Crystal, Space group, Functional, Frequency of the lowest Γ-point optical mode (negative values denote imaginary frequencies) [cm-1]
In8Se5S3, P3m1, PBE+D3(BJ), 13.09